interstitial hydrogen near the interfaces of SiO₂ with the two polar faces of Al₀.₂₅Ga₀.₇₅N, 3.6 Å into a-SiO₂ from interface 1, where SiO₂ meets the metal-polar (0001) face of Al₀.₂₅Ga₀.₇₅N, +1 charge: 1 O neighbour(s), -1 charge: 1 Si neighbour(s) by HISS (remark: one site in one model; the defect moves or rebonds away from this site; not converged with the cell's size; its depth differs with its charge; the same calculation in HSE06 missed its lab check) -> transition level above valence band of Al0.25Ga0.75N (+1/-1) 3.44 eV
As-for-Si substitution at a Si dangling bond with three N back-bonds near the interface of Si₃N₄ on polar Al₀.₂₅Ga₀.₇₅N surfaces, depth 1.0 Å in a-Si₃N₄ from interface 2 with the N face (000-1) of Al₀.₂₅Ga₀.₇₅N by HISS (remark: one site in one model; the same calculation in HSE06 missed its lab check) -> transition level above valence band of Al0.25Ga0.75N (0/-1) 3.87 eV
N_O substitutional defect near the Al₂O₃/Al₀.₂₅Ga₀.₇₅N(0001) interface, Al₀.₂₅Ga₀.₇₅N(0001)/a-Al₂O₃, Ga face, interface 1, 4.7 Å into a-Al₂O₃, site coordinated by 3 Al by r²SCAN (remark: one site in one model; a metastable level in HSE06; the glass itself may hold the carrier; includes a wider rearrangement of the stack; the same calculation in HSE06 missed its lab check) -> transition level above valence band of Al0.25Ga0.75N (+2/+1) 0.81 eV